Compound, System, Method, Remark, Harmonic free energy of adsorption at 10 Pa (200 °C) [eV], Harmonic free energy of adsorption at 10 Pa (300 °C) [eV], Harmonic free energy of adsorption at 10 Pa (400 °C) [eV]
Al(dmap)Cl2 adsorbed on Al-terminated NiAl(100), dmap: 1-dimethylamino-2-propoxide, RPBE//rev-vdW-DF2, the same calculation in rev-vdW-DF2 missed its lab check on binding energies, 0.44, 0.74, 1.03